Computed values

acidic B–O hydrolysis by H₃O⁺(aq) in borosilicate glass modeled as the B(OH)₂–OSi(OH)₃ cluster, 3 additional explicit water molecules, 1 M etchant, associative mechanism / DLPNO-CCSD(T)/CBS//B3LYP-D4 plus ωB97M-V/SMD solvation (remark: this method missed its lab check; probably too high, as the hydronium must stay beside the bond) / free energy of activation ΔG_act (25 °C, max. rise from reactants or any prior minimum) 83.1 kJ/mol / log₁₀(k_TST/s⁻¹) per bond (25 °C, [etchant] = 1 M) -1.8